First-principles data

Q: What does r2SCAN+rVV10 give for Na2Ce2US6 (C2/m)?
A: The cerium 5d occupation number per atom is 1.7, the cerium 4f occupation number per atom is 1.2, the band center ε_4f − E_VBM of occupied Ce states is -0.34 eV, the uranium 6d occupation number per atom is 2.3, the uranium 5f occupation number per atom is 2.8 and the band center ε_5f − E_VBM of occupied U states is -1.42 eV.

Task: estimate the DFT (r2SCAN) result for ordered Sc3SiSe0.5S1.5 (C2/m, monoclinic).
Answer: sulfur 3p occupation number per atom 4.8 and normalized first moment of the occupied S 3p projected density of states about E_F -5.10 eV

Q: What does DFT (r2SCAN) give for IrCo5Mn6 (Immm, orthorhombic)?
A: The manganese 3d occupation number per atom is 5.7, the normalized first moment of the occupied Mn 3d projected density of states about E_F is -2.16 eV, the cobalt 3d occupation number per atom is 7.9, the normalized first moment of the occupied Co 3d projected density of states about E_F is -1.78 eV, the iridium 5d occupation number per atom is 8.0 and the normalized first moment of the occupied Ir 5d projected density of states about E_F is -3.40 eV.

Task: estimate the DFT (r2SCAN) result for Au4Ba2Ge3Sb (P-4m2, tetragonal).
Answer: germanium 4p occupation number per atom 3.2, normalized first moment of the occupied Ge 4p projected density of states about E_F -2.95 eV, antimony 5s occupation number per atom 1.8, normalized first moment of the occupied Sb 5s projected density of states about E_F -9.50 eV, antimony 5p occupation number per atom 3.7 and normalized first moment of the occupied Sb 5p projected density of states about E_F -3.41 eV

Task: estimate the r2SCAN+rVV10 result for Ba2Mg2Bi2Sb (C2/m).
Answer: barium 5p occupation number per atom 6.0, band center ε_5p − E_VBM of occupied Ba states -13.86 eV, bismuth 6s occupation number per atom 1.9, band center ε_6s − E_VBM of occupied Bi states -10.55 eV, bismuth 6p occupation number per atom 4.6 and band center ε_6p − E_VBM of occupied Bi states -1.97 eV

Q: What does DFT (r2SCAN) give for Al2PuSi2 (Imma, orthorhombic)?
A: The plutonium 6d occupation number per atom is 3.0, the normalized first moment of the occupied Pu 6d projected density of states about E_F is -3.66 eV, the plutonium 5f occupation number per atom is 5.6, the normalized first moment of the occupied Pu 5f projected density of states about E_F is -0.70 eV, the aluminum 3p occupation number per atom is 1.8 and the normalized first moment of the occupied Al 3p projected density of states about E_F is -3.85 eV.

Q: What does r2SCAN+U give for NpNaCsF6 (P-31c, trigonal)?
A: The fluorine 2p occupation number per atom is 5.6 and the band center ε_2p − E_VBM of occupied F states is -3.53 eV.

Q: What does DFT (r2SCAN) give for Ca2RhIrSn4 (Amm2)?
A: The tin 5p occupation number per atom is 2.9 and the normalized first moment of the occupied Sn 5p projected density of states about E_F is -3.19 eV.

Q: What does DFT (r2SCAN) give for Rh7Ni3 (C2/m, monoclinic)?
A: The nickel 3d occupation number per atom is 8.7, the normalized first moment of the occupied Ni 3d projected density of states about E_F is -2.23 eV, the rhodium 4d occupation number per atom is 8.2 and the normalized first moment of the occupied Rh 4d projected density of states about E_F is -3.07 eV.

Task: estimate the DFT (r2SCAN) result for Sn2Pt4YLa (P-6m2, hexagonal).
Answer: lanthanum 5d occupation number per atom 2.1, normalized first moment of the occupied La 5d projected density of states about E_F -2.78 eV, lanthanum 4f occupation number per atom 0.2, normalized first moment of the occupied La 4f projected density of states about E_F -2.32 eV, yttrium 4d occupation number per atom 2.0 and normalized first moment of the occupied Y 4d projected density of states about E_F -2.99 eV

Q: What does DFT (r2SCAN) give for AuCuPdTi (I-4m2, tetragonal)?
A: The gold 5d occupation number per atom is 9.6 and the normalized first moment of the occupied Au 5d projected density of states about E_F is -5.47 eV.

Task: estimate the DFT (r2SCAN) result for PtNaRbP2 (Cmcm, orthorhombic).
Answer: rubidium 4p occupation number per atom 6.0, band center ε_4p − E_VBM of occupied Rb states -12.21 eV, platinum 5d occupation number per atom 9.0, band center ε_5d − E_VBM of occupied Pt states -3.23 eV, phosphorus 3p occupation number per atom 3.9 and band center ε_3p − E_VBM of occupied P states -3.42 eV

Task: estimate the DFT (r2SCAN) result for Co2TaY (P4/mmm, tetragonal).
Answer: yttrium 4d occupation number per atom 2.4, normalized first moment of the occupied Y 4d projected density of states about E_F -2.11 eV, tantalum 5d occupation number per atom 4.1, normalized first moment of the occupied Ta 5d projected density of states about E_F -2.94 eV, cobalt 3d occupation number per atom 7.7 and normalized first moment of the occupied Co 3d projected density of states about E_F -2.57 eV

Q: What does DFT (r2SCAN) give for Pd4ScLa (Cmcm, orthorhombic)?
A: The lanthanum 5d occupation number per atom is 2.1, the normalized first moment of the occupied La 5d projected density of states about E_F is -2.44 eV, the lanthanum 4f occupation number per atom is 0.2, the normalized first moment of the occupied La 4f projected density of states about E_F is -2.61 eV, the scandium 3d occupation number per atom is 1.6 and the normalized first moment of the occupied Sc 3d projected density of states about E_F is -2.86 eV.

Q: What does DFT (r2SCAN) give for SnInF5 (Immm, orthorhombic)?
A: The tin 5p occupation number per atom is 0.6, the band center ε_5p − E_VBM of occupied Sn states is -4.64 eV, the fluorine 2p occupation number per atom is 5.6 and the band center ε_2p − E_VBM of occupied F states is -3.93 eV.

Q: What does DFT (r2SCAN) give for Sn2Zn2Sr (I4/mmm, tetragonal)?
A: The zinc 3d occupation number per atom is 10, the normalized first moment of the occupied Zn 3d projected density of states about E_F is -7.72 eV, the tin 5s occupation number per atom is 1.7, the normalized first moment of the occupied Sn 5s projected density of states about E_F is -7.32 eV, the tin 5p occupation number per atom is 3.4 and the normalized first moment of the occupied Sn 5p projected density of states about E_F is -3.05 eV.

Task: estimate the r2SCAN+U result for MnCaO2 (Pmmn, orthorhombic).
Answer: manganese 3d occupation number per atom 5.2, band center ε_3d − E_VBM of occupied Mn states -2.69 eV, oxygen 2p occupation number per atom 5.3 and band center ε_2p − E_VBM of occupied O states -3.03 eV

Task: estimate the DFT (r2SCAN) result for Mo4WV (Cmmm, orthorhombic).
Answer: vanadium 3d occupation number per atom 3.8, normalized first moment of the occupied V 3d projected density of states about E_F -1.95 eV, tungsten 5d occupation number per atom 4.8, normalized first moment of the occupied W 5d projected density of states about E_F -2.96 eV, molybdenum 4d occupation number per atom 5.2 and normalized first moment of the occupied Mo 4d projected density of states about E_F -2.76 eV

Task: estimate the DFT (r2SCAN) result for GaHf6As2 (P-62m, hexagonal).
Answer: arsenic 4s occupation number per atom 1.5, normalized first moment of the occupied As 4s projected density of states about E_F -12.18 eV, arsenic 4p occupation number per atom 3.7 and normalized first moment of the occupied As 4p projected density of states about E_F -4.32 eV

Q: What does DFT (r2SCAN) give for Al4Ni3 (Ia-3d, cubic)?
A: The nickel 3d occupation number per atom is 8.9, the normalized first moment of the occupied Ni 3d projected density of states about E_F is -2.59 eV, the aluminum 3p occupation number per atom is 2.3 and the normalized first moment of the occupied Al 3p projected density of states about E_F is -4.22 eV.

Q: What does DFT (r2SCAN) give for GdBi3V4O16 (C222)?
A: The bismuth 6p occupation number per atom is 1.1, the band center ε_6p − E_VBM of occupied Bi states is -4.08 eV, the vanadium 3d occupation number per atom is 2.9, the band center ε_3d − E_VBM of occupied V states is -3.30 eV, the oxygen 2p occupation number per atom is 4.8 and the band center ε_2p − E_VBM of occupied O states is -2.35 eV.

Task: estimate the DFT (r2SCAN) result for Sc2CuZn5 (Cmcm).
Answer: scandium 3d occupation number per atom 2.1, normalized first moment of the occupied Sc 3d projected density of states about E_F -1.65 eV, copper 3d occupation number per atom 9.7, normalized first moment of the occupied Cu 3d projected density of states about E_F -3.15 eV, zinc 3d occupation number per atom 10 and normalized first moment of the occupied Zn 3d projected density of states about E_F -7.51 eV

Task: estimate the r2SCAN+rVV10 result for C5H13ClN2O (P21, monoclinic).
Answer: carbon 2p occupation number per atom 2.8, band center ε_2p − E_VBM of occupied C states -4.06 eV, hydrogen 1s occupation number per atom 0.6, band center ε_1s − E_VBM of occupied H states -5.14 eV, oxygen 2p occupation number per atom 4.7 and band center ε_2p − E_VBM of occupied O states -2.30 eV

Q: What does r2SCAN+rVV10 give for C12H10BiBr3N2 (P-1)?
A: The nitrogen 2p occupation number per atom is 3.6, the band center ε_2p − E_VBM of occupied N states is -4.62 eV, the hydrogen 1s occupation number per atom is 0.7, the band center ε_1s − E_VBM of occupied H states is -5.93 eV, the carbon 2p occupation number per atom is 2.8 and the band center ε_2p − E_VBM of occupied C states is -5.03 eV.

Q: What does DFT (r2SCAN) give for Cs2NaC6N9 (P63/m)?
A: The cesium 5p occupation number per atom is 6.0, the band center ε_5p − E_VBM of occupied Cs states is -6.64 eV, the carbon 2p occupation number per atom is 2.2, the band center ε_2p − E_VBM of occupied C states is -4.44 eV, the nitrogen 2p occupation number per atom is 3.8 and the band center ε_2p − E_VBM of occupied N states is -3.03 eV.

Q: What does DFT (r2SCAN) give for Sn4Pd2Sb (R-3m, rhombohedral)?
A: The antimony 5s occupation number per atom is 1.7, the normalized first moment of the occupied Sb 5s projected density of states about E_F is -9.19 eV, the antimony 5p occupation number per atom is 3.2 and the normalized first moment of the occupied Sb 5p projected density of states about E_F is -3.31 eV.

Q: What does DFT (r2SCAN) give for InPd4Y (F-43m, cubic)?
A: The yttrium 4d occupation number per atom is 2.0, the normalized first moment of the occupied Y 4d projected density of states about E_F is -2.85 eV, the palladium 4d occupation number per atom is 9.3, the normalized first moment of the occupied Pd 4d projected density of states about E_F is -3.06 eV, the indium 5s occupation number per atom is 1.2 and the normalized first moment of the occupied In 5s projected density of states about E_F is -5.75 eV.

Q: What does DFT (r2SCAN) give for AgBaSF (P4/nmm, tetragonal)?
A: The fluorine 2p occupation number per atom is 5.7 and the band center ε_2p − E_VBM of occupied F states is -4.69 eV.

Q: What does DFT (r2SCAN) give for InPtRh2B (P4/mmm, tetragonal)?
A: The indium 5p occupation number per atom is 1.9, the normalized first moment of the occupied In 5p projected density of states about E_F is -4.04 eV, the boron 2p occupation number per atom is 2.4 and the normalized first moment of the occupied B 2p projected density of states about E_F is -5.37 eV.

Q: What does DFT (r2SCAN) give for AuZr6Sb2 (P-62m, hexagonal)?
A: The antimony 5p occupation number per atom is 3.6 and the normalized first moment of the occupied Sb 5p projected density of states about E_F is -3.61 eV.

Q: What does DFT (r2SCAN) give for Sn2CuPd4Y (R-3m, rhombohedral)?
A: The tin 5s occupation number per atom is 1.4, the normalized first moment of the occupied Sn 5s projected density of states about E_F is -8.18 eV, the tin 5p occupation number per atom is 2.8 and the normalized first moment of the occupied Sn 5p projected density of states about E_F is -3.59 eV.

Task: estimate the r2SCAN+U result for Ba2NdCu2NbO8 (P4/mmm).
Answer: niobium 4d occupation number per atom 2.6, band center ε_4d − E_VBM of occupied Nb states -4.26 eV, oxygen 2p occupation number per atom 5.1 and band center ε_2p − E_VBM of occupied O states -2.42 eV